Compound & Symmetry & Method & m* of holes parallel to the (001) plane [m₀] & c-axis hole effective mass [m₀] \\
\hline
Li2MoSiN4 & I-4 & r2SCAN & 3.0 & 1.3 \\